- monoclinic TaW2S4Se2 (Cm, #8), two-dimensional (2D) nanosheet, layer number N = 1: r2SCAN+D3(BJ) density of states within about 0.2 eV of the Fermi level 0.324 states/eV per atom